1. (132) ordered Hg0.2Cd0.8Te surface (I-4): r2SCAN+rVV10 E_surf 0.3 J/m^2
2. (100) Bi2Ba4O surface (I4/mmm): r2SCAN (remark: the crystal distorts in a learned potential) semi-local DFT ionization potential (IP) 2.77 eV, electron affinity Eea calculated with a semilocal XC functional 1.88 eV
3. La4CaN4 (I4/m): r2SCAN (remark: the magnetic order is undecided) net magnetization 0.1 μB/atom
4. Al2Nb3ZrC2 (P3m1): r2SCAN crystallographic density Dx 6.13 g/cm^3, E_hull (compound itself excluded from the hull) 40 meV atom⁻¹, atomisation energy per atom 6.55 eV atom⁻¹, DOS(EF) 0.40 per eV per atom
5. ordered Ba0.25Sr0.75HfO3 (Pm): HSE06 net magnetization 0.0 μB/atom
6. Pd5Bi2 (C2/m), interstitial H: r2SCAN E_bind (single H interstitial) -0.17 eV, excess volume of the cell with one added H atom over the pristine cell 3.7 Å3, change in the cell's net magnetic moment due to a single hydrogen interstitial 0.00 μ_B
7. Nb15SnSr24O64 (R3m): r2SCAN volume per atom 16 Å³ per atom
8. VIn3O7 (Cmcm): r2SCAN+U crystallographic density Dx 6.40 g/cm^3, E_hull (compound itself excluded from the hull) 63 meV atom⁻¹